[DFT-HSE06] Ag2MgSiSe3S [Cm]: theoretical least direct gap = 2.02 eV
[DFT-HSE06] MgIn10Se10S6 [R-3m]: theoretical least direct gap = 0.99 eV
[DFT-r2SCAN] Ca₂HfZrO₆ [R3]: theoretical least direct gap = 5.21 eV
[DFT-HSE06] Mg4TeSe3 [R3m]: theoretical least direct gap = 2.46 eV
[DFT-HSE06] SrMgHf₂S₆ [C2/m]: theoretical least direct gap = 3.02 eV, theoretical band gap with spin-orbit coupling = 2.51 eV
[DFT-HSE06] Na₃SF [Im3̄]: theoretical least direct gap = 3.72 eV
[DFT-HSE06] KSr2Mg2O2F5 [I4/mmm]: theoretical least direct gap = 5.91 eV
[DFT-HSE06] MgHfTe₃ [R3̄]: theoretical least direct gap = 1.60 eV